Calculated properties

With PET-OMat-S (machine-learned potential), we obtain for C15 Zn₂Zr (uniaxial [001] strain of -2%) a strain energy per atom of 3.105 meV atom⁻¹ and a uniaxial stress (tension positive) of -2.951 GPa.